DFT results

## clean (-111) face of HfO2 in the monoclinic phase, I atom (bonded to Hf of the surface; accepting an H bond from O) of reacted HI (split into I (on Hf) and H (on O)), θ = 0.76 nm⁻²
r2SCAN+rVV10 results
remark: other products may be lower
I–Hf bond length to the surface: 2.96 Å
length of the hydrogen bond accepted from oxygen, measured between H and the acceptor: 2.92 Å
height h above the top non-H atom of the adsorbate-free slab: 1.4 Å

## hydroxylated (001) face of anatase-phase TiO2 bearing 4.7 terminal OH groups per square nanometer, Ti atom (in C6H16N2Ti; bonded to 2 N, and to 2 O of the surface) of the adsorbed product of the step O-H* + O-Ti(NEtMe)3* → (O)2Ti(NEtMe)2* + HNEtMe (earlier: Ti(NEtMe)4 binds at O-H and loses NEtMe as HNEtMe), θ = 0.78 nm⁻²
r2SCAN ΔSCF on r2SCAN+rVV10 geometries results
remark: its lab check passed, but had no case like this; the real surface's full reconstruction is left out; the product may have lower forms; less sure for a transition metal in a compound
Ti 2p3/2 binding energy shift relative to the substrate peak: -1.68 eV
Ti 2p3/2 core-level shift excluding final-state screening, relative to the same line of the substrate: -1.86 eV
Ti 2p3/2 final-state shift vs. the substrate line: 0.18 eV

## polar o-Hf0.25Zr0.75O2 with 6.25% of the cations replaced by Y and 1.56% of the O sites left vacant as compensation, σ = 0, Zr23Hf7Y2O63 SQS (one configuration), homogeneous P reversal through Pbcm, O anions traversing the metal planes
LDA results
remark: not checked against measurements
ferroelectric switching barrier: 139.5 meV per formula unit
ΔE between final and initial polarization states, E_final − E_initial, with dopants kept on their original sites: 2.6 meV per formula unit
spontaneous polarization Ps (half the switched charge along c): 66.3 μC/cm²

## amorphous Ga2O3, O atom (bonded to 3 Ga; 2.89 Å from the defect) at an O vacancy (charge +2; the missing O was bonded to 3 Ga; nearest metals Ga at 2.1 Å, Ga at 2.1 Å, Ga at 2.2 Å, Ga at 3.1 Å and Ga at 3.1 Å)
r²SCAN results
remark: such values missed their lab check; a learned potential made the glass
nuclear quadrupole coupling constant C_Q of ¹⁷O: 5.79 MHz
EFG tensor asymmetry: 0.75

## wet-etch step in which aqueous F⁻ breaks the Zr-O bond of the ZrO2 cluster model Zr(OH)3-OZr(OH)3, without additional explicit water molecules, etchant 1 mol L⁻¹, route in which the metal binds the incoming group first
ωB97M-V/SMD//B3LYP-D4 results
remark: this method missed its lab check; includes the metal's uptake of water; the metal may hold too few waters; with so few waters the separated reactants lie too high, so the etchant seems too reactive; forms with a further bridge, which can be much lower, were left out
ΔG of the reactant complex vs. separated reactants (25 °C): -44.4 kJ mol⁻¹
Gibbs energy of activation Δ‡G for TS1 measured from the isolated reactants (formation of the Zr-F bond, 25 °C): -27.4 kJ mol⁻¹
Gibbs free energy change from the separated reactants to the bond-intact intermediate bearing a new non-water ligand on the metal center at 25 °C: -99.9 kJ mol⁻¹
Gibbs free energy change ΔG on going from the separated reactants to the second TS (Zr–O scission) at 25 °C: -3.5 kJ mol⁻¹
free energy of the product complex with respect to the isolated reactants at 25 °C: -5.6 kJ mol⁻¹

## slab of Pca2_1 Hf0.5Zr0.5O2(001) in contact on both sides with the Si face of short-circuited CoSi2(001) electrodes, 8 cation planes thick, ordered alloy, fluorite-type CoSi2 strained to fit the film, abrupt single-domain model, polarization counted from cubic fluorite, with 1/2 O added and 1/2 H added for each outermost cation at its top interface, polarized toward the top interface
r2SCAN+rVV10 results
remark: the same calculation in HSE06 missed its lab check; the electrode is strained by up to 5.1%; an electrode reconstructed; electrons in the film probably pin an interface's barrier
Φn (P pointing away from the interface): 1.40 eV
EC − EF at the interface that the polarisation points towards: 0.38 eV
EF − EV at the interface that the polarisation points away from: 3.18 eV
hole barrier Φh at the interface with positive bound polarization charge: 4.20 eV

## rhombohedral LaAlO3 (R-3c), F on O's site next to interstitial H, charge 0, C1 symmetry
PBEsol at r2SCAN's lattice results
H–Al bond length at the defect (80-site supercell, single k-point): 1.878 Å
F–Al bond length at the defect (80-site supercell, single k-point): 1.907 Å

## reaction Mo(C6H6)2* → Mo(cyclo[CCHCHCHCHCH])(C6H6)* + H* on Mo(321) precovered with 10.8 H per nm², slab cell with a surface area of 1.67 nm²
rev-vdW-DF2 results
remark: this method missed its lab check on clean surfaces' barriers
transition-state energy referenced to the vapor-phase reactant: -2.78 eV

## [FeI(H2O)5]⁺(aq), quintet complex with an octahedral structure
ωB97M-V/SMD//B3LYP-D4 with no outer waters results
E_HOMO: -8.401 eV
LUMO eigenvalue (state may have diffuse character): 0.402 eV
solvation energy ΔE_solv in implicit solvent: -367.5 kJ mol⁻¹
μ (center-of-mass origin): 18.01 D

## the reaction Al(CH3)2Cl* + CuI* → Al(CH3)2ClI* + Cu* on Al/Cu-terminated θ-CuAl2(101)
r2SCAN+rVV10//rev-vdW-DF2 results
remark: the same calculation in rev-vdW-DF2 missed its lab check; only an estimate, as no saddle converged; further bonds break past the saddle
E_act vs. separately adsorbed reactants: 0.76 eV

## hydrogen interstitial defect in a-In-W-O, In/W = 5/1, EF − E_CBM = 0, Δμ = 0 with respect to ½H2
r²SCAN results
remark: a learned potential made the glass; not checked against measurements; single trapped electrons weren't searched, and may be lower in hybrids
inter-sample standard deviation of the defect formation energy at its most stable site, charge +1: 0.13 eV
standard deviation σ over samples of the formation energy E_f(q = -1) at each sample's most stable site, with q = -1 limited to hydride geometries: 0.09 eV

## low-cristobalite SiO2(101) (single-silanol coverage: 4.9 nm⁻²), band of the Si-O stretch of O bonded to Si and Y (the higher in wavenumber of 2 such; one mode per cell) at the reacting site before the step Y-O-H* + HfCl4 → Y-O-HfCl3* + HCl (earlier: YCp3 binds at O-H and loses Cp as CpH, then H2O replaces the grafted group's Cp with OH, releasing CpH (twice)), 1.6 nm² per periodic cell
r2SCAN+rVV10 results
remark: one OH had gained or lost an atom beforehand, which the equation doesn't show
bond length averaged over the stretching bonds: 1.584 Å